Simulation summary

Si [Fd-3m, no. 227], Cr interstitial at the vacancy-type Frank partial, Burgers vector 1/3⟨111⟩, line along ⟨110⟩, fault plane (111), core structure: 5/7 ring, with every atom fourfold, one defect per 15.4 Å of line by HSE06 on r2SCAN geometries (remark: the same calculation in r2SCAN missed its lab check) -> Eb to the dislocation (Eb > 0 attractive), EF − E_VBM = 0.17 eV 0.49 eV, Eb to the dislocation (Eb > 0 attractive), EF − E_VBM = 0.92 eV 0.76 eV
AlN [P6₃mc, no. 186], C substituting for Al at a c-type threading screw dislocation (TSD), b = [0001], line direction [0001], lowest-energy core found, one defect every 10.0 Å along the line by r2SCAN (remark: this method missed its lab check in Si) -> Eb to the dislocation (Eb > 0 attractive), EF − E_VBM = 1.18 eV 5.72 eV, Eb to the dislocation (Eb > 0 attractive), EF − E_VBM = 3.33 eV 6.92 eV
InP [F-43m, no. 216], interstitial H at the perfect screw dislocation, Burgers vector 1/2⟨110⟩, line along ⟨110⟩, core structure: glide set, reconstructed with a double period, one defect per 16.7 Å of line by r2SCAN (remark: this method missed its lab check in Si) -> dislocation binding energy of the defect with charge +1, positive if attractive 1.03 eV, dislocation binding energy of the defect with charge -1, positive if attractive 1.51 eV
SiC [P63mc], interstitial Li at the Si core of the basal 90° Shockley partial, 4H polytype, Burgers vector 1/3⟨1-100⟩, line along ⟨11-20⟩, glide plane (0001), core structure: glide set, with the single-period reconstruction, one defect per 12.3 Å of line by dielectric-dependent r2SCAN hybrid on r2SCAN geometries (remark: the same calculation in r2SCAN missed its lab check in Si; the clean core has a lower form, which was corrected for) -> dislocation binding energy of the defect with charge +1, positive if attractive 0.34 eV